Q: What does PBE give for orthorhombic chromium vanadate (Cmcm, #63)?
A: The energy of formation is -2.2 eV per atom.

Q: What does PBE+D3(BJ) give for a substitutional S impurity at the I site (site 2 of 2) in orthorhombic Cs2SnBr3I3 (Fmm2, #42) (x_S = 16.7%)?
A: The calculated widest gap near the Fermi level is 2.067 eV and the calculated gap between filled and empty levels is 0.411 eV.
In the lab, undoped Cs2SnBr3I3 (cubic, Fm-3m) shows a band gap of 1.43 eV.

Task: estimate the HSE06@PBE result for a neutral In-on-Ga antisite defect in monoclinic In2GaAlN4 (Pm, #6) (32-atom supercell).
Answer: calculated widest gap near the Fermi level 1.946 eV and calculated gap between filled and empty levels 1.946 eV

Q: What does PBE+D3 give for Bi4Sb4Se6TeS5 (Pm)?
A: The mean electron mass is 0.29 electron masses.

Q: What does PBEsol give for neutral interstitial H in orthorhombic BaPbTi2O6 (Pmm2, #25) (30-atom supercell)?
A: The largest shift of a host atom is 0.310 Å.

Task: estimate the PBEsol result for a neutral Si vacancy in B20 MnSi (P213) (32-atom cell).
Answer: density of states within about 0.4 eV of the Fermi level 0.804 states/eV per atom, spin polarisation near the Fermi level -17.29 %, net spin moment of the cell 17.16 μB and largest spin moment on one atom 1.788 μB

Task: estimate the MACE-MPA-0 (machine-learned potential) result for the neutral S self-interstitial in orthorhombic ordered SnS1.5Te0.5 (Ima2, #46) (supercell size: 24 atoms, reference: pure elements).
Answer: defect formation energy 0.8 eV

Q: What does GLLB-SC give for the (11-20) surface of ferroelectric LiNbO3 (R3c) (5.1 Å film)?
A: The calculated band gap is 6.0 eV.
Experimentally, bulk LiNbO3 (R3c) has an optical gap of 3.8 eV (single crystal, approximate, absorption edge at 330 nm).

Q: What does PBE give for the orthorhombic ZrTiNbN3 (010) surface (Imm2, #44) (8.8 Å thick film) (remark: doubtful: it includes the strain energy of another functional's geometry)?
A: The surface energy is 1.2 J/m².

Task: estimate the PBE result for a sheet of 1T-PtSe2 (P-3m1) (3 layers).
Answer: work function 4.7 eV

Q: What does PBE give for NbMo (Cmmm)?
A: The volume is 17 Å³ per atom.

Q: What does LDA give for the rhombohedral SrTiNi2Sb2 (11-20) surface (R3m, #160) (6.5 Å thick film) (remark: doubtful: it includes the strain energy of another functional's geometry)?
A: The surface energy is 1.5 J/m².